As-doped InGaZnO4 (R3m, 11.1% of In sites substituted, 1.4×10²¹ cm⁻³), Ga and Zn on separate crystal planes, periodically arranged neutral dopants, cell fixed to the undoped r2SCAN one, site point group m, spin-orbit interaction omitted
functional: LAK on r2SCAN geometries
remark: not checked against measurements; another form is close in energy, and other methods may prefer it
band velocity relative to the undoped band's (corrected for the array's band folding, conduction band, at the level that one electron per dopant would reach): 0.93
spectral weight kept by the unfolded band (conduction band, at the level that one electron per dopant would reach): 87 %
share of the band on As (conduction band, at the level that one electron per dopant would reach): 2.1 %
share of the band on the replaced atom before doping (conduction band, at the level that one electron per dopant would reach): 2.9 %

zinc-blende GeSi in F-43m, Sc on Si's site
functional: DFT (r2SCAN)
remark: a lower state may be missing; this charge state isn't settled
local moment on the Sc atom (charge 0, in its PAW sphere): 0.20 μB

gas-phase abstraction Rh(C2H4)2(acac) + NH2 → Rh(CH3C(O)CHC(CH2)O)(C2H4)2 + NH3, acac: acetylacetonate
functional: ωB97X-D3(BJ)
C-H distance (reacting bond in the first reactant): 1.10 Å
C-H Mayer bond order (reacting bond in the first reactant): 0.96
Hirshfeld charge on the Rh in the first reactant: 0.36 e
Hirshfeld charge on the C at the reaction site in the first reactant: -0.12 e

HI* dissociation into H* and I* on CH2CHCHCH2-covered Ru(0001) (CH2CHCHCH2 coverage 2.0 nm⁻²), in-plane cell area 1.02 nm²
functional: rev-vdW-DF2
remark: not checked against measurements
reaction energy (each species adsorbed separately): -2.40 eV

cubic Y2O3, aluminum at the yttrium position (Al_Y), Y site type: 6 × O at mean 2.28 Å, spin polarization 0 μB at q = 0 and 1 μB at q = -1
functional: hybrid DFT (HSE06)
remark: such values missed their lab check
relaxation energy (charge 0, from the geometry of charge -1): 1.29 eV
Huang Rhys factor (charge 0, from the geometry of charge -1): 34
effective phonon energy (charge 0, along the 0/-1 configuration coordinate): 33 meV
effective phonon energy (charge -1, along the 0/-1 configuration coordinate): 33 meV

gas-phase dissociative ionization e⁻ + Sc(OMe)3 → Sc(OMe)2 + OCH3⁺ (rearranged) + 2 e⁻
functional: CCSD(T)//ωB97X-D3(BJ)
remark: not checked against measurements
thermochemical threshold energy at 0 K: 12.16 eV

elementary step RhCl(CO)2* → Rh(CO)2* + Cl* on Si-covered Rh(211) with 3.7 preadsorbed Si atoms per nm², in-plane cell area 1.07 nm²
functional: harmonic transition-state theory on r2SCAN+rVV10//rev-vdW-DF2
remark: the same calculation in rev-vdW-DF2 missed its lab check on clean surfaces' barriers; no saddle, as the path falls straight to the products; the slab's lower magnetic state isn't used; may be too fast, as any rise to the separated fragments isn't counted
log10 of the reaction probability per collision from the gas (300 °C): 0.0

NbB2 in P6/mmm, tungsten diffusing interstitially
functional: PBEsol on r2SCAN geometries
remark: not checked against measurements
energy of the true interstitial above the lowest form, where it takes a host atom's site: 1.28 eV

H-covered Ge(110) with one adatom bound to each topmost Ge, etch step (*Ge)(*GeH)2GeBr + HBr(g) → (*GeH)2GeBr2 + *GeH (HBr breaking the Ge-Ge back bond), simulation cell of 1.36 nm²
functional: RPBE//r2SCAN+rVV10
remark: not checked against measurements
adsorption energy before reaction (negative if bound): -0.01 eV
reaction energy (from the separated reactants to the product): 0.07 eV

initially bare cubic TaN(100), then modified (N replaced by 3 Cl: 2.6 per nm²), recoil ejection of Cl from the surface, one trajectory with 4.493 eV imparted along the outward normal to the topmost atom, Cl, held to the surface by 1 Cl-Ta bond, 0.77 nm² surface cell at 0 K
functional: r2SCAN molecular dynamics
magnetic moment within the Cl's atomic spheres (at 10.61 fs): 0.00 μB
magnetic moment within the Cl's atomic spheres (at 23.95 fs): 0.00 μB
magnetic moment within the Cl's atomic spheres (at 40.26 fs): 0.07 μB
magnetic moment within the Cl's atomic spheres (at 59.91 fs): 0.26 μB
magnetic moment within the Cl's atomic spheres (at 82.36 fs): 0.36 μB

a shorted capacitor of polar (Pca21) Hf0.5Zr0.5O2 (001) between N-ended TiN(111) electrodes, 8 cation planes thick, ordered alloy, rock-salt TiN strained to fit the film, abrupt single-domain model, polarization counted from cubic fluorite, with 1 O added for each outermost cation at its top interface, polarized away from the top interface
functional: RPBE on r2SCAN+rVV10 geometries
remark: the same calculation in HSE06 missed its lab check; an electrode reconstructed; sensitive to spin
electron barrier (interface that the polarization points away from): 3.45 eV
electron barrier (interface that the polarization points toward): 4.01 eV
hole barrier (interface that the polarization points away from): 0.73 eV
hole barrier (interface that the polarization points toward): 0.16 eV

Ru(acac)2 adsorbed on Al-terminated RuAl(100) precovered with 13.6 O per nm², 1.61 nm² cell, acac: acetylacetonate
functional: RPBE//rev-vdW-DF2
remark: the same calculation in rev-vdW-DF2 missed its lab check on clean surfaces; the surface itself rearranges; the layer rearranges into a lower form than its reference; an adsorbed state may be short-lived; the layer has a lower arrangement that the search missed; the search may have missed a lower arrangement of the layer; may include a further rebuilding of the surface
formation energy (against Ru(s), CH4(g), H2O(g) and H2(g)): 13.85 eV

PdSi in Pnma, free-standing 0.73 nm diameter [100] nanowire, 16 atoms per repeat, as Pd8Si8, 300 K, current along the wire
functional: PBEsol + non-self-consistent spin-orbit coupling on rescaled r2SCAN geometries
remark: not checked against measurements; partly reconstructed from the ideal cut
ballistic conductance (Fermi level shifted by -0.2 eV): 3.19 G₀
ballistic conductance (Fermi level shifted by -0.1 eV): 3.11 G₀
ballistic conductance (Fermi level shifted by +0.1 eV): 3.42 G₀
ballistic conductance (Fermi level shifted by +0.2 eV): 2.10 G₀

monoclinic HfO2 in P21/c, Nb on Hf's site next to Si on Hf's site, charge 0, spin 1/2, about C1 symmetry, nucleus: O with 2 Hf at 2.04 to 2.10 Å and 1 Nb at 2.07 Å, 2.07 Å from the atom with the most spin
functional: r2SCAN on HSE06 geometries
quadrupole coupling eQVzz/h of ¹⁷O: -1.36 MHz
net spin on the atom (in its Voronoi cell): 0.032 electrons

bulk InF3 in R-3c, etch reaction InF3(s) + 3 iPrOH(g) → In(OiPr)3(g) + 3 HF(g)
functional: HSE06-D3(BJ)//r2SCAN+rVV10
remark: only r2SCAN+rVV10 has a lab check's verdict
overall reaction energy per atom removed: 4.07 eV

complex formation equilibrium [Cr(C2H8NO)(OH)(H2O)4]³⁺ + C2H7NO ⇄ [Cr(C2H7NO)(C2H8NO)(OH)(H2O)2]³⁺ + 2 H2O in aqueous medium, ligand, in any protonation state: ethanolamine
functional: r2SCAN-D4/SMD//B3LYP-D4 with no outer waters
remark: the same calculation in ωB97M-V/SMD missed its lab check; the method's mean absolute error on like measurements is 10.1 log units
log10 of the binding constant at 25 °C: 8.7

the gas-phase protolysis Sc(MeCp)3 + N2H4 → Sc(NH2NH)(MeCp)2 + MeCpH, MeCpH: 1-methylcyclopentadiene
functional: ωB97X-D3(BJ)
activation entropy at 298 K and 1 bar (from separated reactants, singlet path): -184.6 J/(mol K)
zero-point contribution to the activation enthalpy (from separated reactants, singlet path): -10.4 kJ/mol

gas-phase abstraction Ir(cod)Cp + CH3 → Ir(cyclo[CH2CH2CHCHCH2CHCHCH])Cp + CH4, cod: 1,5-cyclooctadiene
functional: ωB97M-V//ωB97X-D3(BJ)
remark: this method missed its lab check on transition metals' reaction enthalpies
reaction enthalpy at 298 K: -54.3 kJ/mol
Gibbs energy of reaction at 100 °C and 1 bar: -55.4 kJ/mol
Gibbs energy of reaction at 200 °C and 1 bar: -55.6 kJ/mol
Gibbs energy of reaction at 300 °C and 1 bar: -55.8 kJ/mol
Gibbs energy of reaction at 400 °C and 1 bar: -56.0 kJ/mol

AlAs in F-43m, As primary knock-on atom (PKA), primary knock-on atom with 4 bonds to Al, given 29.7 eV of kinetic energy along [-0.2 -1 -0.57], 29° from head-on with a bonded neighbor, aimed 1.2 Å wide of the Al atom 2.1 Å ahead, one 144-atom simulation at 0 K
functional: r2SCAN molecular dynamics
distance of the struck atom from its site (at 675.39 fs): 6.03 Å

HfZrO4 in Pc, Al on Hf's site next to La on Hf's site, polar orthorhombic phase, Hf and Zr in alternate (001) planes, charge -1, spin 1/2, about C1 symmetry, nucleus: Zr with 7 O at 2.06 to 2.29 Å, 3.55 Å from the atom with the most spin
functional: r2SCAN on HSE06 geometries
remark: this charge is never the stable one; the isotropic part lacks core polarization; in a test radical the isotropic part was over 25% off the all-electron value
axial ⁹¹Zr hyperfine coupling b (A∥ = a + 2b): -0.47 MHz

BN in F-43m, interstitial H, net spin 0 μB at charge +1 and 1 μB at charge 0
functional: hybrid DFT (HSE06)
remark: such barriers missed their lab check, and real ones can be far lower
Marcus capture barrier (electron capture at charge +1): 0.28 eV

Sr-substituted polar orthorhombic Hf0.5Zr0.5O2 with Sr on 3.12% of cation sites and 1.56% of the O sites vacant to compensate it, +2% biaxially strained (111) film, disorder represented by a single Zr16Hf15SrO63 SQS, concerted polarization flip along the tetragonal pathway
functional: DFT-PBEsol
remark: not checked against measurements; the tetragonal structure is no minimum here, so the path may pass by others
switching barrier: 32.6 meV per formula unit
energy of the reversed state relative to the start, with the dopants left in place: 14.4 meV per formula unit
spontaneous polarization (half the charge switched along c): 43.2 μC/cm²

β-Ga2O3 in C2/m, iron in an interstitial position (Fe_i), defect charge +3, 5 unpaired electrons, free carriers not included as scatterers, concentration 1×10²⁰ cm⁻³, cell axes with b < c < a
functional: HSE06 (partly with r2SCAN force constants) + T-matrix and Boltzmann transport
remark: the same calculation in r2SCAN missed its lab check on dopants that give free carriers; the defect's scattering is probably a little low; leaves out scattering by the defect's spin or reorientation; rough, as a distortion around the defect is nearly unstable
lattice thermal conductivity at 300 K (along a): 8.40 W/(m K)
lattice thermal conductivity at 300 K (along b): 12.3 W/(m K)
lattice thermal conductivity at 300 K (perpendicular to a and b): 11.2 W/(m K)

amorphous In-Ga-Zn oxide (In:Ga:Zn = 2:3:1), O atom (neighbours Ga at 1.82 Å (which has 4 O), Ga at 1.82 Å (4 O), Zn at 2.15 Å (5 O); 2.85 Å from the defect) at interstitial H (charge -1; as H on metal; nearest metals In at 1.8 Å, In at 2.1 Å, Ga at 2.7 Å, Ga at 2.8 Å and In at 3.2 Å)
functional: HSE06 on r2SCAN geometries
remark: such values missed their lab check; a learned potential made the glass; the structure isn't a minimum in HSE06; usually not the lowest form at this charge; includes a lasting rearrangement of the glass
quadrupole coupling C_Q of ¹⁷O: 5.41 MHz
field-gradient asymmetry η: 0.52

hydroxyl-terminated alpha-Al2O3(1-102) with 4.1 terminal and 4.1 bridging OH groups per square nanometer, C atom (bonded to 2 O and C, and to O of the surface) of intact adsorbed acetic acid, surface coverage 0.82 nm⁻²
functional: r2SCAN on r2SCAN+rVV10 geometries
remark: a bond of the surface opens
Bader charge of C (ground state): 1.61 e
Bader charge of C (with the core hole, counting its charge): 0.47 e
adsorbate's gain of Bader electrons with the core hole (which overstates the charge transfer): 0.66

tetragonal BaTiO3, niobium at the barium position (Nb_Ba), Δμi = 0 for all elements, relative to the elemental phases
functional: rev-vdW-DF2 with HSE06 band edges
remark: the perfect host is probably unstable at 0 K; not checked against measurements
formation energy with Fermi level in mid gap: 0.99 eV
most stable charge with Fermi level in mid gap: 3 e

amorphous Ga-Zn-O with Ga:Zn = 5:1, O atom (bonded to 2 Ga at 1.75 to 1.79 Å), sample 4, generated by quenching, no defect introduced
functional: r2SCAN with semicore states
remark: such values missed their lab check; a learned potential made the glass; the sign means little, as η is near 1
quadrupole coupling C_Q of ¹⁷O: 4.58 MHz

ScAl in Pm-3m, vanadium at the aluminum position
functional: DFT (r2SCAN)
remark: not checked against measurements
solution energy (against bulk V and bulk Al): 0.33 eV

Al(CH3)2Cl adsorbed on the PF3-precovered (2.9 nm⁻²), Al/Ir-terminated IrAl(110) surface, in-plane cell area 1.02 nm²
functional: RPBE//rev-vdW-DF2
remark: the same calculation in rev-vdW-DF2 missed its lab check on clean surfaces; a bond is so stretched that an adsorbate may be little more than its pieces; it may split as it lands
adsorption energy (negative if bound): -0.02 eV
change in adsorption energy from the clean surface (positive if weaker): 0.84 eV

P-on-Si substitution at the tetragonal-WSi2(110)/3C-SiC(111) coincidence interface, Si-terminated on the SiC side, one solute atom per 0.71 nm², with SiC strained -1.7% and -2.5% to fit a 4:9 surface-cell match at 0.2° rotation
functional: RPBE
remark: not checked against measurements; an idealized interface, with no sites tried inside the SiC
segregation energy from a substitutional site in bulk WSi2 (negative if bound) (most stable site): -1.02 eV

adsorbed SiH2Cl2 → adsorbed SiH2Cl + adsorbed Cl on Ni/Si-terminated NiSi(111) bearing 1.9 Me-amd ligands per nm², 1.54 nm² cell, Me-amd: N,N'-dimethylacetamidinate
functional: harmonic transition-state theory on rev-vdW-DF2
remark: this method missed its lab check on clean surfaces' barriers; the layer rearranges into a higher form than its reference, and a lower one may exist; the search may have missed a lower arrangement of the layer; getting through the layer probably has a higher barrier; an earlier saddle may be higher
log10 of the backward rate constant in s⁻¹ (300 °C, per site at unit coverages): 3.2

Pca2_1 Hf0.5Zr0.5O2(001) ferroelectric capacitor with Si-terminated CoSi2(001) electrodes under short-circuit boundary conditions, 8 cation planes thick, ordered alloy, fluorite-type CoSi2 strained to fit the film, abrupt single-domain model, polarization counted from cubic fluorite, with 1/2 F added for each outermost cation at its top interface, at the bottom electrode
functional: RPBE on r2SCAN+rVV10 geometries
remark: the same calculation in r2SCAN+rVV10 missed its lab check; the electrode is strained by up to 5.1%; an electrode reconstructed; includes any change in the interface's bonding
change in the electron barrier on polarization switching (pointing away from the electrode minus toward it): -0.05 eV